DFT results

the gas-phase reaction between Ir(hfac)(CO)2 and Al(CH3)3 that forms Ir(CH3)(CO)2 and Al(hfac)(CH3)2 (hfac: hexafluoroacetylacetonate) was studied in ωB97X-D3(BJ), where its Ir-C distance (new bond, first product) equals 2.06 Å, its MBO(Ir–C) for the new bond in the first product equals 0.90, its q_Ir (Hirshfeld, product 1) equals 0.12 e, its new Al–O bond length in the second product equals 1.88 Å, its Mayer bond index for the Al-O bond formed in the second product equals 1.23 and its Hirshfeld charge of the aluminum atom in the second product equals 0.52 e. An In atom (bonded to 6 O; 2.57 Å from the defect) at interstitial H (charge +1; as a hydroxyl; nearest metals Zn at 2.4 Å, In at 2.6 Å, Zn at 2.8 Å, Ga at 3.2 Å and Ga at 3.4 Å) in non-crystalline In–Ga–Zn oxide with [In]:[Ga]:[Zn] = 3:2:1 was studied in HSE06 on r²SCAN geometries (remark: such values missed their lab check, which had only other elements; a learned potential made the glass), where its C_Q (e²qQ/h) of ¹¹⁵In equals 127 MHz. Intact adsorbed GaCl3 on Si(100)-(2×1) slab with one OH at the same end of every dimer in a row and one H at the opposite end (adsorption density 0.85 nm⁻²) was studied in r²SCAN on r²SCAN+rVV10 geometries (remark: the surface is metastable, as it has a lower form), where its change in vacuum level on adsorption (after minus before) equals 0.85 eV. the reaction Si3H8* → SiH3SiH2SiH2* + H* on Ni-terminated δ-Ni2Si(100) (axes b < a < c) precovered with 2.9 CH2CHCH2 per nm² (1.05 nm² cell) was studied in harmonic transition-state theory on RPBE//rev-vdW-DF2 (remark: the layer rearranges into a higher form than its reference, and a lower one may exist; an adsorbate has partly split; it may split as it lands), where its log10 of the rate constant of the forward reaction in s⁻¹ at 200 °C equals 9.6, its log10 of the rate constant of the forward reaction in s⁻¹ at 300 °C equals 10.2 and its log10 of the rate constant of the forward reaction in s⁻¹ at 400 °C equals 10.7. A Ga atom (bonded to 5 O; 3.94 Å from the defect) at an O vacancy (charge 0; the missing O was bonded to 3 Ga; nearest metals Ga at 1.6 Å, Ga at 2.0 Å, Ga at 2.1 Å, In at 3.3 Å and Ga at 3.4 Å) in a-InGaO (In:Ga = 1:2) was studied in LAK on r²SCAN geometries (remark: such values missed their lab check; a learned potential made the glass; includes a lasting rearrangement of the glass), where its NQCC C_Q for Ga-71 equals -23.9 MHz. Within HSE06//r²SCAN+rVV10, the reaction HF(g) → HF(surface, split or whole) on diamond(111), with one H on each top C atom, after adsorbing 2.3 HF per nm² (cell area 0.88 nm²) (remark: r2SCAN+rVV10 missed its lab check on metals; a rebuilt layer, which a real surface needn't reach) is found to have an average reaction energy from zero to this coverage of 1.34 eV and a mean energy of reaction for raising the coverage from 1.1 per nm² to this value of -0.27 eV. Within PBEsol on HSE06 geometries, K on Al's site in wurtzite AlN (P63mc) (charge +1, spin 3/2, about C3v symmetry, nucleus: Al with 4 N at 1.86 to 1.91 Å, 1.91 Å from the atom with the most spin, mean of 3 alike) (remark: a state with opposed spins is lower; the ground state is unsure) is found to have a ²⁷Al CQ of 5.93 MHz and a ∫(ρ↑ − ρ↓) dV over the atom's Voronoi cell of 0.003 electrons. An O atom (bonded to 3 In; 3.16 Å from the defect) at an O vacancy (charge +2; the missing O was bonded to 3 In; nearest metals In at 2.3 Å, In at 2.5 Å, In at 3.0 Å, In at 3.6 Å and In at 3.7 Å) in a-InZnO (In:Zn = 5:1) was studied in r2SCAN (remark: not checked against measurements; a learned potential made the glass; includes a lasting rearrangement of the glass; without the cell's charged background, about 0.2 eV higher per unit of positive charge; with the core hole its sign may differ), where its initial-state O 1s binding energy relative to the average for oxygen in the defect-free film equals -0.60 eV and its O 1s binding energy shift in the initial-state approximation, relative to the same atom without the defect equals 0.15 eV.